Calculated properties

niobium diselenide, 2D sheet, biaxial in-plane strain ε = +0.5% by GFN1-xTB (tight binding) → D(E) averaged from about 0.2 eV below to about 0.2 eV above EF 1.595 states/eV per atom, ΔE vs. the undeformed cell 0.368 meV per atom, average in-plane stress σ2D (+ tensile, − compressive) 0.283 N/m
Sr2ZrRuO6 (I4/m), +3.6% uniaxial strain along [100] by rev-vdW-DF2 → D(E) averaged from about 0.2 eV below to about 0.2 eV above EF 0.272 states/eV per atom, spin polarization ratio near the Fermi energy -91.80 %, highest spin moment of any atom 1.409 μ_B
CdO (P4/nmm), on the lattice of SnO by DFT-LDA → D(E) averaged from about 0.2 eV below to about 0.2 eV above EF 0.612 states/eV per atom
cubic Ag₂CoSn (Fm-3m) by DFT-LDA → D(E) averaged from about 0.2 eV below to about 0.2 eV above EF 1.517 states/eV per atom, average vF 1.932 10⁵ m/s, spin polarization ratio near the Fermi energy -79.12 %, highest spin moment of any atom 1.527 μ_B
tetragonal CdSe₂Sn (P4mm), lattice parameters set to CdSnS₂ values by DFT-LDA → D(E) averaged from about 0.2 eV below to about 0.2 eV above EF 0.330 states/eV per atom
orthorhombic GeSiVZr (Pmm2) by DFT (PBE) → D(E) averaged from about 0.2 eV below to about 0.2 eV above EF 0.559 states/eV per atom
orthorhombic AuBNi (Pmn2₁) by LDA (VWN) → D(E) averaged from about 0.2 eV below to about 0.2 eV above EF 0.192 states/eV per atom
monoclinic ordered Hf₀.₅Ti₀.₅NbC₂ (C2/m), -1% biaxial strain parallel to (100) by DFT (PBEsol) → D(E) averaged from about 0.2 eV below to about 0.2 eV above EF 0.319 states/eV per atom, ΔE vs. the undeformed cell 4.261 meV per atom, mean in-plane stress σ∥ (positive = tensile) -6.072 GPa